Calculated properties

- (10-10) BaRuV2O8 surface (P-3m1), 14.3 Å thick film: HSE06 work function 4.63 eV
- (010) Zr4BTe4 surface (C2/m), 5.6 Å thick film: GGA-PBEsol work function 4.11 eV
- CaCo2Si2, (100) film, about 10 Å thick, with Zn for the outermost Co: GGA-PBEsol work function 4.19 eV
- (001) Ti2VGe6 surface (C222), 6.7 Å thick film: HSE06 work function 4.12 eV
- ThSe (Pm-3m), (110) surface, 15.3 Å film: HSE06 work function 2.16 eV
- RhGaSe3, zinc-on-gallium substitution in a sheet, 1/4 substitution: r2SCAN+D3(BJ) (remark: doubtful) work function 5.74 eV
- (001) Nb6Mo5Mn surface (Immm), 20.2 Å thick film: r²SCAN work function 4.54 eV
- (11-20) RuB surface (P-6m2), 5.7 Å thick film: HSE06 work function 4.19 eV